PBEsol (partly with r2SCAN force constants) + T-matrix and Boltzmann transport predicts that Cr_Al in sapphire (Al2O3) (defect conc. 1E20/cm3, q = -1, 4 unpaired e⁻, directional avg., excl. free-carrier scattering) (remark: the same calculation in r2SCAN missed its lab check on dopants that give free carriers; the defect's scattering is probably a little low; leaves out scattering by the defect's spin or reorientation; sensitive to a small gap between the defect's levels) has a κ_L (300 K, boundary MFP 20 nm) of 10.8 W/mK, a κ_L (300 K, boundary MFP 100 nm) of 16.8 W/mK and a κ_L (300 K, boundary MFP 1000 nm) of 24.3 W/mK.